Relaxed structures from a DFT study of a neutral S atom on Si's site in H-covered Si(111)

They can include metastable forms and reference structures, such as a clean host or a free molecule. Learned potentials proposed many of the starting structures, and made any amorphous part.

A slab (H17SSi107), relaxed in r2SCAN+rVV10 with the first 27 atoms held:
125
Lattice="11.5311 0 0 -5.7655 9.9862 0 0 0 32.5" pbc="T T F"
H 0 2.219 6
H 3.844 2.219 6
H 7.687 2.219 6
H -1.922 5.548 6
H 1.922 5.548 6
H 5.766 5.548 6
H -3.844 8.877 6
H 0 8.877 6
H 3.844 8.877 6
Si 0 2.219 7.49
Si 3.844 2.219 7.49
Si 7.687 2.219 7.49
Si -1.922 5.548 7.49
Si 1.922 5.548 7.49
Si 5.766 5.548 7.49
Si -3.844 8.877 7.49
Si 0 8.877 7.49
Si 3.844 8.877 7.49
Si 1.922 1.11 8.275
Si 5.766 1.11 8.275
Si 9.609 1.11 8.275
Si 0 4.438 8.275
Si 3.844 4.438 8.275
Si 7.687 4.438 8.275
Si -1.922 7.767 8.275
Si 1.922 7.767 8.275
Si 5.766 7.767 8.275
Si 1.923 1.109 10.624
Si 5.767 1.109 10.624
Si 9.611 1.109 10.625
Si 0.001 4.438 10.625
Si 3.845 4.438 10.624
Si 7.688 4.437 10.624
Si -1.921 7.767 10.624
Si 1.923 7.767 10.625
Si 5.766 7.766 10.624
Si 3.845 0 11.409
Si 7.689 -0.001 11.41
Si -1.92 3.328 11.41
Si 1.924 3.328 11.41
Si 5.767 3.328 11.41
Si -3.843 6.656 11.409
Si 0.001 6.657 11.41
Si 3.845 6.656 11.41
Si -5.763 9.984 11.409
Si -1.918 3.326 13.764
Si 1.926 3.326 13.763
Si 5.769 3.326 13.764
Si -3.84 6.655 13.762
Si 0.003 6.656 13.764
Si 3.848 6.655 13.763
Si -5.759 9.982 13.763
Si -1.918 9.984 13.762
Si 1.926 9.984 13.764
Si 0.005 2.214 14.546
Si 3.848 2.216 14.548
Si 7.692 2.216 14.549
Si -1.919 5.545 14.547
Si 1.926 5.545 14.546
Si 5.77 5.545 14.548
Si -3.835 8.872 14.549
Si 0.004 8.875 14.547
Si 3.85 8.875 14.546
Si 0.007 2.21 16.899
Si 3.851 2.215 16.902
Si 7.695 2.215 16.903
Si -1.919 5.544 16.9
Si 1.927 5.545 16.9
Si 5.772 5.544 16.902
Si -3.835 8.872 16.904
Si 0.005 8.876 16.901
Si 3.855 8.875 16.899
Si 1.931 1.103 17.687
Si 5.774 1.107 17.686
Si 9.618 1.105 17.686
Si 0.005 4.431 17.672
Si 3.851 4.434 17.679
Si 7.694 4.433 17.686
Si -1.911 7.761 17.689
Si 1.931 7.766 17.672
Si 5.775 7.763 17.687
Si 1.938 1.095 20.044
Si 5.78 1.105 20.04
Si 9.624 1.101 20.04
Si 0.004 4.424 20.02
Si 3.855 4.432 20.03
Si 7.698 4.428 20.04
Si -1.911 7.761 20.047
Si 1.937 7.771 20.02
Si 5.786 7.76 20.044
Si -1.91 3.316 20.823
Si 1.93 3.32 20.792
Si 5.776 3.323 20.826
Si -3.826 6.643 20.829
Si 0.03 6.64 20.782
Si 3.856 6.655 20.792
Si -5.75 9.977 20.828
Si -1.9 9.979 20.829
Si 1.939 9.983 20.823
Si 1.893 3.303 23.129
Si 0.045 6.632 23.121
Si 3.852 6.696 23.129
Si 7.707 0.005 23.175
Si 5.769 3.327 23.179
Si 9.615 3.31 23.174
Si -3.819 6.647 23.179
Si -5.743 9.974 23.176
Si -1.9 9.971 23.179
S 1.943 5.536 23.828
Si 0.007 2.215 23.942
Si 3.84 2.232 23.939
Si 7.692 2.217 23.945
Si -1.865 5.521 23.94
Si 5.753 5.545 23.939
Si 0.052 8.841 23.94
Si -3.823 8.865 23.946
Si 3.851 8.873 23.942
H 0.042 2.224 25.437
H 3.817 2.238 25.434
H 7.703 2.211 25.441
H -1.833 5.545 25.434
H 5.735 5.563 25.434
H 0.047 8.802 25.434
H 3.861 8.838 25.437
H -3.817 8.862 25.442

A slab (H18SSi107), relaxed in r2SCAN+rVV10 with the first 27 atoms held:
126
Lattice="11.5311 0 0 -5.7655 9.9862 0 0 0 32.5" pbc="T T F"
H 0 2.219 6
H 3.844 2.219 6
H 7.687 2.219 6
H -1.922 5.548 6
H 1.922 5.548 6
H 5.766 5.548 6
H -3.844 8.877 6
H 0 8.877 6
H 3.844 8.877 6
Si 0 2.219 7.49
Si 3.844 2.219 7.49
Si 7.687 2.219 7.49
Si -1.922 5.548 7.49
Si 1.922 5.548 7.49
Si 5.766 5.548 7.49
Si -3.844 8.877 7.49
Si 0 8.877 7.49
Si 3.844 8.877 7.49
Si 1.922 1.11 8.275
Si 5.766 1.11 8.275
Si 9.609 1.11 8.275
Si 0 4.438 8.275
Si 3.844 4.438 8.275
Si 7.687 4.438 8.275
Si -1.922 7.767 8.275
Si 1.922 7.767 8.275
Si 5.766 7.767 8.275
Si 1.922 1.109 10.624
Si 5.765 1.109 10.626
Si 9.608 1.11 10.622
Si 0.001 4.438 10.624
Si 3.845 4.438 10.625
Si 7.687 4.439 10.626
Si -1.921 7.767 10.625
Si 1.923 7.766 10.624
Si 5.766 7.767 10.624
Si -0.001 0.001 11.405
Si 7.689 -0.001 11.409
Si -1.921 3.328 11.409
Si 1.924 3.328 11.41
Si 5.767 3.328 11.413
Si -3.843 6.659 11.413
Si 0.002 6.656 11.409
Si 3.846 6.656 11.41
Si -1.923 9.985 11.413
Si 11.528 0.002 13.755
Si -1.919 3.328 13.761
Si 1.925 3.326 13.763
Si 5.768 3.327 13.769
Si -3.843 6.661 13.768
Si 0.003 6.656 13.762
Si 3.847 6.656 13.763
Si -1.924 9.983 13.768
Si 1.924 9.984 13.761
Si 0.003 2.217 14.547
Si 7.693 2.216 14.548
Si -1.919 5.546 14.545
Si 1.926 5.545 14.547
Si 0.003 8.875 14.545
Si 3.847 8.875 14.547
Si 3.846 2.216 14.553
Si 5.77 5.548 14.553
Si -3.854 8.883 14.553
Si 0.005 2.219 16.901
Si 3.85 2.212 16.909
Si 7.696 2.214 16.902
Si -1.917 5.547 16.896
Si 1.927 5.545 16.9
Si 5.775 5.546 16.909
Si -3.857 8.884 16.911
Si 0.003 8.872 16.896
Si 3.846 8.873 16.901
Si 1.923 1.119 17.71
Si 5.776 1.102 17.686
Si 9.619 1.104 17.689
Si 0.006 4.435 17.683
Si 3.852 4.434 17.682
Si 7.699 4.433 17.686
Si -1.931 7.772 17.659
Si 1.927 7.763 17.683
Si 5.758 7.762 17.71
Si 5.784 1.092 20.039
Si 9.62 1.103 20.043
Si 3.877 4.419 20.035
Si 7.712 4.431 20.039
Si 0.002 4.466 20.033
Si -1.927 7.77 19.997
Si 1.899 7.752 20.033
Si 1.929 1.122 20.077
Si 5.759 7.755 20.077
Si -1.894 3.321 20.828
Si 5.8 3.309 20.826
Si 1.933 3.373 20.834
Si 3.811 6.626 20.834
Si -3.828 6.654 20.815
Si -0.031 6.675 20.828
Si -5.759 9.982 20.847
Si -1.911 9.974 20.815
Si 1.943 9.966 20.828
Si 0.198 6.543 23.133
Si -1.89 3.349 23.181
Si 2.023 3.268 23.187
Si 5.829 3.292 23.177
Si -3.754 6.646 23.16
Si 3.948 6.6 23.187
Si -1.867 9.914 23.161
Si 1.92 9.948 23.18
Si -5.738 9.971 23.201
Si 3.935 2.13 23.934
Si 7.749 2.183 23.939
Si 5.888 5.513 23.934
Si -1.795 5.582 23.895
Si 0.033 8.749 23.895
Si -3.807 8.855 23.938
Si 0.027 2.246 23.962
Si 3.834 8.84 23.962
S 2.454 5.241 24.293
H 3.565 4.6 24.894
H 3.91 2.128 25.431
H 7.73 2.194 25.435
H 5.877 5.536 25.431
H -1.835 5.57 25.392
H 0.023 8.79 25.392
H -3.8 8.851 25.434
H 0.046 2.245 25.457
H 3.844 8.825 25.457

A slab (H18SSi107, net moment 1 μB), relaxed in r2SCAN+rVV10 with the first 27 atoms held:
126
Lattice="11.5311 0 0 -5.7655 9.9862 0 0 0 32.5" pbc="T T F"
H 0 2.219 6
H 3.844 2.219 6
H 7.687 2.219 6
H -1.922 5.548 6
H 1.922 5.548 6
H 5.766 5.548 6
H -3.844 8.877 6
H 0 8.877 6
H 3.844 8.877 6
Si 0 2.219 7.49
Si 3.844 2.219 7.49
Si 7.687 2.219 7.49
Si -1.922 5.548 7.49
Si 1.922 5.548 7.49
Si 5.766 5.548 7.49
Si -3.844 8.877 7.49
Si 0 8.877 7.49
Si 3.844 8.877 7.49
Si 1.922 1.11 8.275
Si 5.766 1.11 8.275
Si 9.609 1.11 8.275
Si 0 4.438 8.275
Si 3.844 4.438 8.275
Si 7.687 4.438 8.275
Si -1.922 7.767 8.275
Si 1.922 7.767 8.275
Si 5.766 7.767 8.275
Si 1.925 1.109 10.624
Si 5.768 1.108 10.623
Si 9.612 1.11 10.623
Si 0.003 4.437 10.624
Si 3.845 4.436 10.624
Si 7.689 4.438 10.624
Si -1.921 7.765 10.624
Si 1.923 7.765 10.623
Si 5.762 7.769 10.629
Si 0.003 0.005 11.414
Si -1.918 3.327 11.409
Si 1.924 3.327 11.412
Si 5.769 3.326 11.407
Si -3.845 6.658 11.406
Si 0.003 6.655 11.409
Si 3.841 6.652 11.414
Si -1.918 9.984 11.407
Si 1.926 9.984 11.406
Si 0.006 0.008 13.77
Si -1.916 3.326 13.762
Si 1.929 3.324 13.768
Si 5.773 3.323 13.759
Si 3.84 6.648 13.77
Si 0.006 6.654 13.762
Si 7.683 6.66 13.757
Si -1.913 9.982 13.759
Si 1.931 9.981 13.757
Si 3.855 2.213 14.545
Si 7.697 2.211 14.54
Si -1.921 5.548 14.528
Si 5.767 5.54 14.541
Si -3.836 8.879 14.541
Si 0.012 8.872 14.54
Si 3.856 8.87 14.534
Si 0.009 2.232 14.568
Si 1.915 5.534 14.568
Si 0.016 2.216 16.936
Si 3.868 2.205 16.896
Si 7.707 2.203 16.89
Si 1.933 5.536 16.936
Si 5.765 5.536 16.892
Si -1.955 5.567 16.878
Si -3.834 8.883 16.892
Si 0.024 8.868 16.89
Si 3.872 8.861 16.879
Si -0.04 4.461 17.631
Si 1.951 1.108 17.693
Si 5.793 1.093 17.676
Si 9.63 1.083 17.664
Si 3.859 4.414 17.693
Si 7.688 4.422 17.663
Si -1.907 7.775 17.663
Si 1.955 7.763 17.664
Si 5.79 7.753 17.675
S -0.104 4.498 19.927
Si 1.986 1.059 20.04
Si 5.819 1.079 20.026
Si 9.673 1.061 20.003
Si 3.92 4.408 20.04
Si 7.725 4.419 20.007
Si -1.886 7.744 20.007
Si 1.996 7.736 20.003
Si 5.814 7.739 20.024
Si 9.613 3.265 20.737
Si 0.057 6.686 20.737
Si 5.834 3.291 20.818
Si -3.79 6.627 20.805
Si 3.905 6.622 20.813
Si -1.855 9.946 20.818
Si -5.705 9.951 20.813
Si 1.979 9.953 20.802
Si 2.198 3.169 20.951
Si -1.803 3.296 23.083
Si 0.088 6.571 23.083
Si 2.002 9.94 23.147
Si 5.852 3.286 23.165
Si -3.772 6.616 23.155
Si 3.92 6.617 23.162
Si -5.692 9.94 23.162
Si -1.841 9.932 23.165
Si 2.05 3.255 23.262
Si 0.081 2.172 23.919
Si 7.803 2.188 23.867
Si -1.837 5.499 23.873
Si 2.003 5.502 23.919
Si 5.844 5.504 23.925
Si -3.767 8.831 23.925
Si 0.085 8.792 23.867
Si 3.919 8.833 23.923
Si 3.98 2.141 23.997
H -0.014 2.178 25.412
H 7.874 2.218 25.362
H -1.791 5.472 25.367
H 5.843 5.513 25.42
H 1.95 5.58 25.412
H 0.095 8.716 25.362
H -3.775 8.827 25.42
H 3.91 8.838 25.418
H 4.078 2.084 25.491

A slab (H18SSi107, net moment 1 μB), relaxed in r2SCAN+rVV10 with the first 27 atoms held:
126
Lattice="11.5311 0 0 -5.7655 9.9862 0 0 0 32.5" pbc="T T F"
H 0 2.219 6
H 3.844 2.219 6
H 7.687 2.219 6
H -1.922 5.548 6
H 1.922 5.548 6
H 5.766 5.548 6
H -3.844 8.877 6
H 0 8.877 6
H 3.844 8.877 6
Si 0 2.219 7.49
Si 3.844 2.219 7.49
Si 7.687 2.219 7.49
Si -1.922 5.548 7.49
Si 1.922 5.548 7.49
Si 5.766 5.548 7.49
Si -3.844 8.877 7.49
Si 0 8.877 7.49
Si 3.844 8.877 7.49
Si 1.922 1.11 8.275
Si 5.766 1.11 8.275
Si 9.609 1.11 8.275
Si 0 4.438 8.275
Si 3.844 4.438 8.275
Si 7.687 4.438 8.275
Si -1.922 7.767 8.275
Si 1.922 7.767 8.275
Si 5.766 7.767 8.275
Si 1.928 1.105 10.643
Si 5.779 1.102 10.62
Si 9.619 1.1 10.619
Si 3.851 4.435 10.643
Si 7.684 4.434 10.619
Si -0.035 4.459 10.617
Si -1.92 7.772 10.619
Si 1.935 7.763 10.619
Si 5.782 7.758 10.617
Si 3.86 -0.001 11.409
Si 5.774 3.315 11.409
Si 9.604 3.317 11.397
Si 1.884 3.351 11.353
Si -3.829 6.649 11.406
Si 0.007 6.668 11.397
Si 3.863 6.656 11.396
Si -5.754 9.97 11.396
Si 1.938 9.977 11.403
Si -1.894 3.316 13.742
S 1.818 3.389 13.661
Si 0.024 6.64 13.742
Si 3.901 6.631 13.738
Si -5.714 9.949 13.738
Si 5.827 3.311 13.754
Si -3.807 6.636 13.754
Si -1.876 9.942 13.754
Si 1.962 9.963 13.751
Si -0.017 2.158 14.498
Si 7.738 2.19 14.537
Si -1.882 5.525 14.535
Si 5.813 5.521 14.537
Si 1.966 5.594 14.498
Si -3.797 8.849 14.537
Si 0.051 8.847 14.537
Si 3.887 8.852 14.53
Si 4.071 2.088 14.623
Si 0.09 2.193 16.854
Si 3.928 2.171 16.925
Si 7.751 2.186 16.885
Si -1.863 5.514 16.885
Si 1.989 5.483 16.854
Si 5.827 5.514 16.886
Si -3.784 8.84 16.886
Si 0.06 8.838 16.885
Si 3.907 8.84 16.876
Si 9.689 1.08 17.638
Si 1.987 7.713 17.638
Si 1.994 1.07 17.667
Si 5.85 1.061 17.691
Si 0.065 4.401 17.655
Si 3.914 4.396 17.667
Si 7.75 4.402 17.669
Si -1.859 7.73 17.669
Si 5.829 7.731 17.668
Si 1.998 1.066 20.021
Si 5.856 1.057 20.039
Si 9.695 1.069 20.001
Si 0.078 4.393 20.011
Si 3.919 4.394 20.021
Si 7.761 4.397 20.021
Si -1.849 7.724 20.021
Si 2 7.713 20.001
Si 5.839 7.725 20.02
Si -1.844 3.285 20.795
Si 1.999 3.284 20.804
Si 5.843 3.281 20.806
Si -3.77 6.615 20.807
Si 0.077 6.612 20.795
Si 3.92 6.612 20.804
Si -5.688 9.943 20.804
Si -1.842 9.942 20.806
Si 2.017 9.931 20.798
Si -1.841 3.283 23.147
Si 0.08 6.611 23.147
Si 2.001 3.283 23.156
Si 5.845 3.283 23.157
Si -3.766 6.613 23.158
Si 3.923 6.611 23.157
Si -5.686 9.941 23.157
Si -1.842 9.94 23.157
Si 2.012 9.934 23.151
Si 0.079 2.174 23.916
Si 3.923 2.173 23.918
Si 7.77 2.169 23.909
Si -1.841 5.501 23.912
Si 2 5.502 23.916
Si 5.845 5.501 23.92
Si -3.763 8.831 23.92
Si 0.085 8.83 23.909
Si 3.929 8.827 23.925
H 0.075 2.177 25.412
H 3.922 2.174 25.414
H 7.777 2.166 25.405
H -1.835 5.498 25.407
H 1.996 5.504 25.412
H 5.843 5.503 25.416
H -3.766 8.832 25.416
H 0.09 8.826 25.405
H 3.934 8.824 25.42
